[GGA-PBEsol] ZrSe (space group P6₃/mmc) (remark: doubtful): mean Fermi velocity = 3.813 10⁵ m/s
[r2SCAN meta-GGA] Li₂ScTa (space group Pmm2), +1.5% axial strain along [100] at fixed cross-section: mean Fermi velocity = 3.506 10⁵ m/s
[LAK] B2 PtMn (space group Pm-3m), external pressure of 10 GPa (remark: doubtful): mean Fermi velocity = 5.560 10⁵ m/s
[GGA-PBE] Li₂Zn (space group P6/mmm) (remark: doubtful): mean Fermi velocity = 6.898 10⁵ m/s
[GGA-PBEsol] CaS3 (space group Pmm2), at 1 GPa: mean Fermi velocity = 13.54 10⁵ m/s
[GGA-PBE] LaNdBi₂ (space group R-3m), biaxially strained by -1.5% in the (0001) plane: mean Fermi velocity = 1.419 10⁵ m/s, largest spin moment on one atom = 3.047 μB, energy relative to the unstrained cell = -14.63 meV/atom, mean in-plane stress, positive in tension = -1.007 GPa
[DFT-LDA] SiSn (space group P-3m1) (remark: doubtful): mean Fermi velocity = 4.467 10⁵ m/s
[GGA-PBE] Cu2CoAg (space group Pmmm) (remark: doubtful): mean Fermi velocity = 2.546 10⁵ m/s, largest spin moment on one atom = 1.571 μB